First-principles data

Crystal	Space group	Functional	Mass per unit volume [g/cc]	Decomposition energy (negative if stable) [meV per atom]	Cohesive energy of the solid [eV atom⁻¹]
cesium metagermanate (Cs2GeO3)	C2/m, no. 12	r²SCAN+rVV10	4.95	-14	4.31